Simulation summary

With rev-vdW-DF2, we obtain for the band of the Hf-O stretch of OH bonded to Hf (mixed with the antisymmetric Hf-O stretch of O bonded to two Hf; one mode per cell) at the reacting site after the step Hf-O-H* + HfCl4 → Hf-O-HfCl3* + HCl (earlier: HfCl4 binds at O-H and loses Cl as HCl, then H2O replaces the grafted group's Cl with OH, releasing HCl (three times)) on low-cristobalite SiO$_2$(101) (single-silanol coverage: 4.9 nm⁻²) (1.6 nm² supercell) (remark: not checked against measurements; the product may have lower forms; less sure, as it couples to atoms that were held) an IR band intensity per simulation cell (electric field along the surface normal) of 0.3 km/mol.
Calculations on the band of the W-F stretch of F bonded to Mo and W (2 modes per cell) at the reacting site after the step WF6 → WF5* + F* on bare molybdenum (110) substrate (1.1 nm² supercell) with rev-vdW-DF2 (remark: not checked against measurements; the product may have lower forms) yield an IR band intensity per simulation cell (electric field along the surface normal) of 4.3 km/mol.